Computed values

InS [R-3m], sheet, 3 layers
functional: HSE06+D3
nearest-neighbor distance averaged over all atoms: 2.518 Å
z_max − z_min of the atomic positions: 21.80 Å
mean interlayer spacing ⟨d⟩: 8.349 Å

Y2Pt2In3 [C2/m], (110) surface, 11.9 Å film
functional: DFT (r2SCAN)
nearest-neighbor distance averaged over all atoms: 2.754 Å
height difference between the highest and lowest nuclei in the film: 10.36 Å
shortest interatomic contact: 2.644 Å

La-Y-In-Ga compound LaYInGa [F-43m, #216], (110)-oriented surface, t_film = 7.9 Å
functional: DFT (r2SCAN)
nearest-neighbor distance averaged over all atoms: 3.191 Å
height difference between the highest and lowest nuclei in the film: 6.012 Å
shortest interatomic contact: 3.125 Å

Hf-Au-Al compound HfAu2Al [P63/mmc, #194], (10-10)-oriented surface, t_film = 7.6 Å
functional: DFT (r2SCAN)
nearest-neighbor distance averaged over all atoms: 2.661 Å
height difference between the highest and lowest nuclei in the film: 6.217 Å
shortest interatomic contact: 2.581 Å